DFT results

PET-OMAD-S (machine-learned potential) run on YSc2InN4 in No. 47 finished: E_f = -1.41 eV atom⁻¹